Simulation summary

At the PBEsol level, Fe diffusing interstitially in α-quartz GeO2 (path: the lowest for long-range travel along one line, charge +2) (remark: a rival form or path lies close; the supercell may bias an open shell's anisotropy; not checked against measurements) shows a strain derivative of the migration barrier for biaxial strain in the (001) plane (tensile positive) of -37 meV/%, a lowest (signed) strain coefficient of the migration energy among orientations, under uniaxial tension along [100] of -30 meV/% and a highest change in migration barrier per unit tensile strain over all orientations, uniaxial stress along [100] of 19 meV/%.